{"formula": "a-Si3N4 slab terminated by NH2 (4.3 nm⁻²) and NH (4.3 nm⁻²)", "case": "reaction [C5H7O2]* + MoOF4 → F* + [C5H7O2]MoOF3 at a full inhibitor layer of acetylacetone (enol) (bound by Hacac + NH2* → C5H7O2* + NH3; 3.4 per nm²), 1.16 nm² slab cell, gas phase at 10 Pa", "xc": "transition-state theory on r2SCAN+rVV10", "remark": "not checked against measurements; its edge-sharing tetrahedra may be unusually reactive; one patch of a glass that a learned potential made; the slab has a lower form; with estimated vibrations", "log10 of the prefactor of the reaction from the adsorbed state in s⁻¹ (400 °C)": 13.2, "log10 of the rate constant of the reaction from the adsorbed state in s⁻¹ (400 °C)": -11.0}
{"formula": "bare ruthenium(0001)", "case": "reaction Hf(NMe2)4 → Hf(NMe2)3* + NMe2* (Hf(NMe2)4 = tetrakis(dimethylamido)hafnium) at a full inhibitor layer of bis(dimethylamino)dimethylsilane (bound by SiMe2(NMe2)2 → SiC6H17N2* + ½ H2; 1.9 per nm²), 1.57 nm² slab cell, gas phase at 10 Pa", "xc": "transition-state theory on r2SCAN+rVV10", "remark": "not checked against measurements; from a constrained structure, not a true saddle; the inhibitors move aside, over an unknown barrier; with estimated vibrations", "log10 of the prefactor of the reaction from the adsorbed state in s⁻¹ (250 °C)": 8.6, "log10 of the rate constant of the reaction from the adsorbed state in s⁻¹ (250 °C)": -14.4}
{"formula": "amorphous SiO2 with 4.1 OH per nm²", "case": "reaction O-[C3H9Si]* + HfCp2Me2 → O-Hf(C5H5)2Me* + [C3H9Si]Me (HfCp2Me2 = bis(cyclopentadienyl)dimethylhafnium) at a full inhibitor layer of (dimethylamino)trimethylsilane (bound by SiMe3(NMe2) + H* → SiC3H9* + C2H7N; 2.8 per nm²), less one molecule per cell,, 1.45 nm² cell, gas at 10 Pa", "xc": "transition-state theory on r2SCAN+rVV10", "remark": "not checked against measurements; an unconfirmed saddle; one patch of a glass that a learned potential made; the slab has a lower form; with estimated vibrations", "log10 of the prefactor of the reaction from the adsorbed state in s⁻¹ (250 °C)": 11.6, "log10 of the rate constant of the reaction from the adsorbed state in s⁻¹ (250 °C)": -8.2}
{"formula": "bare molybdenum(110)", "case": "reaction [C4H7O]* + Hf(NMe2)4 → NMe2* + [C4H7O]Hf(NMe2)3* (Hf(NMe2)4 = tetrakis(dimethylamido)hafnium) at a full inhibitor layer of butanal (bound by butanal → C4H7O* + ½ H2; 5.9 per nm²), 1.54 nm² slab cell, gas phase at 10 Pa", "xc": "transition-state theory on r2SCAN+rVV10", "remark": "not checked against measurements; from a constrained structure, not a true saddle; with estimated vibrations", "log10 of the prefactor of the reaction from the adsorbed state in s⁻¹ (250 °C)": 9.1, "log10 of the rate constant of the reaction from the adsorbed state in s⁻¹ (250 °C)": -46.1}